DFT results

AgAl3As2Te2 (P-4m2) by a search for surface states (r2SCAN+rVV10) → calculated reach of empty surface states into the gap 0.00 eV, calculated reach of filled surface states into the gap 0.00 eV, calculated part of the gap that surface states fill 0.00 eV
chalcopyrite CuAlSe2 by a search for surface states (r2SCAN) (remark: may differ on a face or cut of like energy) → calculated reach of empty surface states into the gap 0.00 eV, calculated reach of filled surface states into the gap 0.00 eV, calculated part of the gap that surface states fill 0.00 eV
wurtzite BP (P63mc) by a search for surface states (r2SCAN) → calculated reach of empty surface states into the gap 0.73 eV, calculated reach of filled surface states into the gap 0.00 eV, calculated part of the gap that surface states fill 0.73 eV
ordered In0.25Ga0.75N (Cm, #8) by a search for surface states (r2SCAN+rVV10) (remark: may differ on a face or cut of like energy) → calculated reach of empty surface states into the gap 0.21 eV, calculated reach of filled surface states into the gap 0.50 eV, calculated part of the gap that surface states fill 0.71 eV
BeTe (F-43m, #216) by a search for surface states (r2SCAN) → calculated reach of empty surface states into the gap 0.36 eV, calculated reach of filled surface states into the gap 0.00 eV, calculated part of the gap that surface states fill 0.36 eV
Cu2CdGeTe2Se2 (C2, #5) by a search for surface states (r2SCAN+rVV10) (remark: may differ on a face or cut of like energy; a narrow gap among heavy atoms, without spin-orbit coupling) → calculated reach of empty surface states into the gap 0.00 eV, calculated reach of filled surface states into the gap 0.00 eV, calculated part of the gap that surface states fill 0.00 eV
Pb2TeS (R-3m) by a search for surface states (r2SCAN+rVV10) → calculated reach of empty surface states into the gap 0.00 eV, calculated reach of filled surface states into the gap 0.00 eV, calculated part of the gap that surface states fill 0.00 eV
BaYCuTe3 (Cmcm, #63) by a search for surface states (r2SCAN+rVV10) (remark: may differ on a face or cut of like energy) → calculated reach of empty surface states into the gap 0.00 eV, calculated reach of filled surface states into the gap 0.00 eV, calculated part of the gap that surface states fill 0.00 eV